Calculated properties

Formula, Space group, Functional, Volume [Å^3/atom]
Ti₂HfN₂, "Immm, orthorhombic", MS-B86bl, 12.3